We ran HSE06 on r²SCAN geometries on S on C's site at the threading edge (a-type) dislocation in SiC (space group P63mc) (4H polytype, Burgers vector 1/3⟨11-20⟩, line along [0001], glide plane (1-100), lowest core structure found, one defect per 10.1 Å of line) (remark: the same calculation in r2SCAN missed its lab check in Si; may not be converged with the cell's size; a better reconstructed core would probably bind less) and found that its binding energy to the dislocation (positive if they attract, Fermi level 0.97 eV above the valence band) is 3.35 eV and its binding energy to the dislocation (positive if they attract, Fermi level 1.89 eV above the valence band) is 4.88 eV.

When Mn substituting for Al at the Σ5 (310)[001] symmetric tilt grain boundary in θ-CuAl2 (solute coverage of 2.2 nm⁻²) is calculated with DFT-r2SCAN (remark: may include another fault beside the boundary), the shortest Mn-Al distance is 2.68 Å, the shortest Mn-Cu distance is 2.89 Å, the Bader charge of the Mn solute is 0.25 e, the expansion normal to the boundary, relative to the clean one is -0.02 Å and the magnetic moment of the Mn solute is 3.83 μB.

We ran HISS on the oxygen vacancy complexed with hydrogen in the vicinity of the interface of amorphous Al2O3 with bixbyite-type In2O3(001) (d_int = 0.0 Å (in a-Al2O3, from interface #2)) (remark: one site in one model; a nearby site is lower; a lower state of another sort isn't counted; the passivant doesn't stay bonded at the defect; its depth differs with its charge; not checked against measurements) and found that its binding energy (positive if bound) relative to a free H atom (charge +1 before and after) is 3.66 eV.

We ran HSE06 on r²SCAN geometries on an O atom (bonded to 1 In and 2 Ga; 2.83 Å from the defect) at interstitial H (charge -1; as a hydroxyl; nearest metals Ga at 2.5 Å, Ga at 2.5 Å, Ga at 2.6 Å, Ga at 2.6 Å and Ga at 2.9 Å) in amorphous In-Ga oxide (In:Ga = 1:5) (remark: such values missed their lab check; a learned potential made the glass; metals trap two of the electrons, and in HSE06 such forms are almost never as stable as charge +1; includes a lasting rearrangement of the glass) and found that its quadrupole coupling C_Q of ¹⁷O is 5.80 MHz.

We ran ωB97M-V/SMD//B3LYP-D4 on the transition state in the aqueous cleavage of the Nb-N bond of NbO(OH)2-NHNbO(OH)2 (a cluster model of the oxidised surface of a nitride of Nb) by water (3 further explicit waters, in pure water, hydrolysis; at this point: Nb-N breaks) and found that its Nb-N Wiberg bond order (bond to the leaving group) is 0.04.

When an O atom (bonded to 3 Al at 1.77 to 1.97 Å; 2.8 Å from the defect's centre; 2.6 Å into the amorphous Al2O3 from the interface) at an O vacancy (charge 0; 4.2 Å into the amorphous Al2O3 from the interface) in a stack of amorphous Al2O3 on amorphous In3GaZn2O8 is calculated with PBEsol ΔSCF on HSE06 geometries (remark: atoms' shifts narrowly missed their lab check; one small model of the interface), the core-level O 1s binding-energy shift (relative to the mean line inside the amorphous Al2O3 without the defect) is 0.05 eV, the initial-state part of the O 1s shift (relative to the mean line inside the amorphous Al2O3 without the defect) is 0.36 eV and the final-state (screening) part of the O 1s shift (relative to the mean line inside the amorphous Al2O3 without the defect) is -0.31 eV.

When a loss peak (mostly the O-H stretch of hydrogen-bonded OH bonded to Hf) in the infrared difference spectrum (after less before, reacting groups only, field normal to the surface, 20 cm-1 line width) of the step O-H* + HfCl4 → O-HfCl3* + HCl on a-HfO2 surface at a coverage of 6.7 OH/nm² (cell area 1.2 nm²) is calculated with r²SCAN+rVV10 (remark: such values missed their lab check in r2SCAN+rVV10; one small patch, and a learned potential made the glass; the product may have lower forms), the harmonic wavenumber is 3646 cm-1.

When a Zn atom (bonded to 4 O and 1 H; to 4 O without the defect; 2.21 Å from the defect) at an O vacancy holding one H (charge -1; as H on metal; the missing O was bonded to 1 In, 1 Ga and 2 Zn; nearest metals Ga at 1.7 Å, Zn at 1.9 Å, In at 2.1 Å, Zn at 2.2 Å and Zn at 3.4 Å) in a-InGaZnO4 obtained at a quenching rate of 270 K ps⁻¹ is calculated with HSE06 on r²SCAN geometries (remark: such values missed their lab check; a learned potential made the glass; metals trap two of the electrons, and in HSE06 such forms are almost never as stable as charge +1), the quadrupole coupling C_Q of ⁶⁷Zn is 20.4 MHz.

We ran HISS on H at an interstitial site in amorphous In-Sn-Zn oxide (In:Sn:Zn = 1:1:1 at. ratio) (remark: a learned potential made the glass; the activation energy is too high, to judge by measurements on In-Ga-Zn oxides) and found that its standard deviation over samples of the long-range migration barrier from the deepest site (charge +1) is 0.26 eV.

We ran r²SCAN+rVV10 on the reaction Si3H8(g) → Si3H7* + H* (dissociative adsorption) at neighbouring atoms of two dimers in one row (bare Si and bare Si) on otherwise H-covered Si(001)-2×1 (2.36 nm² cell) (remark: not checked against measurements) and found that its adsorption energy before reaction (negative if bound) is -0.57 eV and its reaction energy (from the separated reactants to the product) is -2.68 eV.

We ran DFT-r2SCAN on a Cr atom occupying a Ni lattice site (Cr_Ni) in nickel disilicide (space group Fm-3m) and found that its Bader charge of Cr is 0.03 e, its magnetic moment of Cr is 0 μB, its relaxation volume is -2.8 Å³ and its shortest Cr-Si distance is 2.32 Å.

We ran DFT-r2SCAN on P substituting for Si at the coincidence interface of tetragonal WSi2(110) with Si-terminated 3C-SiC(111) (one solute atom per 0.71 nm², matched at 4:9 surface cells, rotated by 0.2°, SiC strained by -1.7% and -2.5%) (remark: not checked against measurements; an idealized interface, with no sites tried inside the SiC) and found that its free-surface segregation energy from a substitutional site in bulk WSi2 (negative if bound) (solute on the WSi2 fracture surface) is -0.65 eV.

When 3C-SiC (F-43m) with O on 1.56% of the Si sites (7.6×10²⁰ cm⁻³) (periodic array of neutral dopants, at the undoped r2SCAN lattice, site symmetry mm2, no spin-orbit coupling) is calculated with LAK on r²SCAN geometries (remark: not checked against measurements; other states lie between the host-like edges), the calculated gap between the doped cell's filled and empty bands (at the sampled k-points) is 1.010 eV.

When an O atom (bonded to Ti of the surface; accepting an H bond from O) of reacted H2O2 (split into O (on Ti) and H2O (with no bond to the surface)) on NH-terminated TiN(111) (1 ML of NH on the sites of the next N layer) (1.08 nm⁻² coverage) is calculated with r²SCAN+rVV10 (remark: an idealized termination; other products may be lower), the bond length O-Ti (to the surface) is 1.67 Å, the hydrogen-bond length from H to its acceptor (accepted from O) is 1.72 Å and the height above the adsorbate-free surface's top heavy atom is 2.4 Å.

When polar orthorhombic (Pca21) ZrO2 with La on 3.12% of the cation sites, Sc on 3.12% of the cation sites and compensating vacancies on 1.56% of the O sites (stress-free, one quasi-random Zr30LaScO63 cell, uniform polarization reversal with the polar and spacer layers swapping roles) is calculated with r²SCAN+rVV10, the mean travel of the anions relative to the cations is 0.529 Å and the effective charge of an anion over its travel is -1.96 e.

When C on N's site next to Sc on Al's site in wurtzite AlN (space group P63mc) (in its lowest form at each charge) is calculated with DFT-r2SCAN (remark: not checked against measurements), the lowest principal value of the elastic dipole (positive if it expands the crystal) (charge 0) is 6.8 eV, the middle principal value of the elastic dipole (positive if it expands the crystal) (charge 0) is 17.2 eV and the highest principal value of the elastic dipole (positive if it expands the crystal) (charge 0) is 17.2 eV.

When Al6Re (space group Cmcm) (at stoichiometry) is calculated with PBEsol + transition-state theory with r²SCAN vibrations (remark: the same calculation in r2SCAN missed its lab check on diffusion in compounds; a lower path may exist), the Arrhenius activation energy at 300 °C of the net-transport (not tracer) diffusivity of Re (along c) is 4.27 eV, the log10 of the net-transport (not tracer) diffusivity of Re in cm²/s at 100 °C (along c) is -55.6, the log10 of the net-transport (not tracer) diffusivity of Re in cm²/s at 300 °C (along c) is -35.5 and the log10 of the net-transport (not tracer) diffusivity of Re in cm²/s at 400 °C (along c) is -29.9.

We ran DD-r²SCAN on a Co atom occupying an Al lattice site (Co_Al) in alpha-alumina (total spin moment of 2 μB in the 0 charge state and 3 μB in the -1 charge state, with a metastable structure in the 0 charge state) (remark: a lower electronic state was found; from an extrapolated curve; such barriers missed their lab check, and real ones can be far lower) and found that its classical capture barrier from the configuration-coordinate curves (hole capture at charge -1) is 0.63 eV.

We ran r²SCAN+rVV10//rev-vdW-DF2 on an adlayer of C2H4 on Rh(100) (1.16 nm² cell) and found that its mean adsorption energy per adsorbate (negative if bound) (6.0 per nm²) is -1.39 eV and its mean adsorption energy per adsorbate (negative if bound) (6.9 per nm²) is -1.18 eV.

When Ti diffusion along the Σ3 (112)[1-10] symmetric tilt grain boundary in bcc W is calculated with RPBE (remark: the same calculation in r2SCAN missed its lab check), the migration barrier of the pair of substitutional Ti and a vacancy on W sites (along [1-10]) is 1.63 eV and the migration barrier of the pair of substitutional Ti and a vacancy on W sites (along [11-1]) is 1.56 eV.

We ran r²SCAN + T-matrix and Boltzmann transport on Nb on Ge's site in diamond-cubic Ge (space group Fd-3m) (charge +1, Nb relaxed off the site, like an interstitial beside a vacancy, no free-carrier scattering, 1e20 defects/cm³) (remark: this method missed its lab check on dopants that give free carriers; rough, as its electronic state depends on the k-points) and found that its mean phonon-defect scattering rate (0.5 THz) is 0.079 ns⁻¹, its mean phonon-defect scattering rate (1 THz) is 1.5 ns⁻¹, its mean phonon-defect scattering rate (1.5 THz) is 22 ns⁻¹, its mean phonon-defect scattering rate (2 THz) is 74 ns⁻¹, its mean phonon-defect scattering rate (3 THz) is 150 ns⁻¹ and its mean phonon-defect scattering rate (4 THz) is 170 ns⁻¹.

When a freestanding nanowire (growth direction [110], diameter 1.19 nm) of Al2Sc (space group Fd-3m) (33 atoms per unit cell, composition Al22Sc11, T = 300 K, transport along the wire axis, projected onto atomic spheres) is calculated with DFT-r2SCAN (remark: magnetic here, unlike the bulk, perhaps spuriously), the share of the ballistic conductance (on the undercoordinated atoms) is 69.0 %.

We ran RPBE ΔSCF on r²SCAN+rVV10 geometries on a surface Mo atom (bonded to O and 10 Mo, and to O of the adsorbate; 1.0 Å below the adsorbate-free surface's top heavy atom) beside reacted Hf(OtBu)4 (split into C12H27HfO3 (on O) and C4H9O (on Mo)) on Mo(110), with half a layer of O in threefold hollows (2×1) (coverage 0.55 per nm²) (remark: its lab check passed, but had no case like this; other products may be lower) and found that its core-level Mo 3d5/2 binding energy (from the Fermi level, calibrated to one measured line) is 228.22 eV and its core-level Mo 3d5/2 binding-energy shift (relative to the substrate's own line) is 0.32 eV.

We ran ωB97X-D3(BJ) on the transition state of the gas-phase reaction Ru(C2H5)Cp(CO)2 + Si(OH)3(Si(OH)3) → Ru(Si(OH)3)(C2H5)(CO)2 + Si(OH)3(cyclo[CHCHCHCHCH]) (singlet path, step 1 of 2; second reactant: a molecular model of an oxygen vacancy, which is an Si-Si bond; surface modeled: silica) and found that its magnitude of the imaginary frequency is 143 cm-1, its Ru-Si distance (additional bond between the two reactants) is 2.81 Å, its Ru-Si Mayer bond order (additional bond between the two reactants) is 0.30 and its total Hirshfeld charge on the first reactant's atoms is 0.11 e.